Simulation summary

gaseous WHCl3⁺, doublet, cation of: trichlorohydridotungsten
functional: ωB97X-D3(BJ)
Hirshfeld partial charge on tungsten: 0.69 e
Hirshfeld partial charge on hydrogen: 0.00 e
least positive Hirshfeld partial charge among the chlorine atoms: 0.07 e
max. Hirshfeld charge on one Cl atom: 0.12 e
Hirshfeld spin density on W: 0.78
Hirshfeld spin density on H: 0.01

gaseous WF(NH2)⁺, quartet, cation of: amidofluorotungsten
functional: ωB97X-D3(BJ)
Hirshfeld partial charge on tungsten: 0.96 e
Hirshfeld partial charge on fluorine: -0.12 e
Hirshfeld charge on the NH2 ligand: 0.16 e
Hirshfeld spin density on W: 2.95
Hirshfeld spin density on F: 0.05
Hirshfeld spin on NH2: 0.00

gaseous WF6(NMe3)⁺, doublet, in loosely held pieces, cation of: hexafluoro(trimethylamine)tungsten
functional: ωB97X-D3(BJ)
Hirshfeld partial charge on tungsten: 1.01 e
least positive Hirshfeld partial charge among the fluorine atoms: -0.18 e
max. Hirshfeld charge on one F atom: -0.13 e
Hirshfeld spin density on W: 0.00
Hirshfeld atomic spin population of each F: 0.00

gaseous W(NtBu)(NMe2)2⁺, doublet, cation of: (tert-butylimido)bis(dimethylamido)tungsten
functional: ωB97X-D3(BJ)
Hirshfeld partial charge on tungsten: 0.71 e
Hirshfeld charge on the NtBu ligand: 0.02 e
Hirshfeld charge on each NMe2 ligand: 0.13 e
Hirshfeld spin density on W: 1.05
Hirshfeld spin on the t-butylimido ligand: -0.02
Hirshfeld spin population of each N(CH₃)₂ group: -0.01